| formula | system | functional | calculated maximum bandgap in the neighbourhood of the Fermi energy [eV] | calculated E_gap (HOMO-LUMO) [eV] | lab value |
|---|---|---|---|---|---|
| cinnabar HgTe | Ca incorporated on the Hg sublattice, 16.7% Ca | HSE12 | 1.759 | 1.759 | undoped HgTe (F-43m): band gap 0.0 eV (300 K) |